First-principles data

Task: estimate the r2SCAN meta-GGA result for the (001) surface plane of Pd4Te (P-42_1c) (t_film = 8.6 Å).
Answer: density of states within about 0.2 eV of the Fermi level 0.757 states/eV per atom

Task: estimate the r²SCAN+D3(BJ) result for substitutional barium on the potassium site (BaK) in KLa2O6Ta (R3) (substitution level 1/4).
Answer: net spin moment of the cell 1 μB and largest spin moment on one atom 0.247 μB